{"formula": "Si(OSiH3)(CH3)2–OSiH3 + F⁻(aq) (Si–O cleavage, low-k OSG cluster model)", "case": "3 additional explicit water molecules, 1 M etchant, associative mechanism", "xc": "LC-ωPBE-D3(BJ)/SMD//B3LYP-D4", "remark": "this method missed its lab check; no saddle was found, so a constrained structure stands in for it; in ωB97M-V/SMD it lies below a neighboring minimum, so is no barrier from that side", "first transition-state free energy referenced to the reactants at infinite separation (silicon–fluorine bond formation, 25 °C) [kJ mol⁻¹]": 71.5}
{"formula": "8-formula-unit BaZrO3 perovskite supercell with 1 Ta substituted for Zr and 1 N for O", "case": "relaxed to zero stress, lowest-energy configuration sampled, SG P4", "xc": "PBEsol", "remark": "not checked against measurements", "softest optical mode frequency at Γ (40 atoms per cell, LO-TO splitting not included) [cm^-1]": 43, "frequency of the highest zone-center optical mode (40 atoms per cell, no LO/TO splitting) [cm^-1]": 865}
{"formula": "wurtzite gallium mononitride", "case": "Mg–Mg defect pair (Mg(Ga)–Mg(Ga)), charge -1, spin 1/2, about Cs symmetry, nucleus: Ga with 4 N at 1.92 to 1.97 Å, 4.53 Å from the atom with the most spin, mean of 2 alike", "xc": "DD-PBE0 on HSE06 geometries", "remark": "the isotropic part lacks core polarization", "isotropic hyperfine parameter a(⁶⁹Ga) [MHz]": -13.9, "⁶⁹Ga anisotropic hyperfine parameter b (A∥ = a + 2b) [MHz]": 1.38}
{"formula": "Nb_Co in CoSi(100) (Co/Si-terminated, site depth 0.9 Å)", "xc": "rev-vdW-DF2", "Δz of Nb from the topmost clean-surface atoms (positive outward) [Å]": -0.50, "off-site displacement of Nb [Å]": 0.52, "r(Nb–nearest Si) [Å]": 2.56, "r(Nb–nearest Co) [Å]": 2.68, "AIM atomic charge q_Nb [e]": 0.93, "Δr_max (host atoms) [Å]": 0.73}
{"formula": "wurtzite AlN", "sg": "P63mc", "case": "Be on Al's site next to a vacancy of Al, in its lowest form at each charge", "xc": "r2SCAN", "remark": "the spin is unsure; its two charges lie on unlike sites or axes; not checked against measurements", "(0/-) level relative to the valence band maximum [eV]": 0.87, "pressure dependence of the (0/-1) level above EV, d(ET − EV)/dP [meV/GPa]": -12, "d(EC − ET)/dp, 0/-1 level [meV/GPa]": 54}
{"formula": "an O vacancy in amorphous InGaZnO4 of low density (4.75 g/cm³)", "case": "168-atom sample no. 8", "xc": "HSE06 (relaxed in HSE06)", "remark": "a learned potential made the glass; not checked against measurements; corrected for the glass's own relaxation; a lower path may be missing", "long-range migration barrier from the lowest-energy site, charge state +2 [eV]": 1.37}
{"formula": "surface reaction Rh(CH2CHCH2)(CO)2* + O* ⟶ Rh(CO)2* + CH2CH(CH2)O* on the Rh(100) slab", "xc": "optB88-vdW//rev-vdW-DF2", "remark": "the same calculation in rev-vdW-DF2 missed its lab check; the saddle is only one stage's, and another may be higher; a much lower path may exist; DFT didn't follow the whole path", "reaction barrier referenced to the separately adsorbed reactants [eV]": 1.20}
{"formula": "amorphous In-Ga oxide (In:Ga = 1:5)", "case": "Ga atom (bonded to 4 O; 3.50 Å from the defect) at an O vacancy (charge +2; the missing O was bonded to 3 Ga; nearest metals Ga at 1.8 Å, Ga at 1.9 Å, Ga at 3.3 Å, Ga at 3.5 Å and Ga at 3.6 Å)", "xc": "HSE06 on r2SCAN geometries", "remark": "such values missed their lab check; a learned potential made the glass; includes a lasting rearrangement of the glass", "⁷¹Ga C_Q [MHz]": 27.2}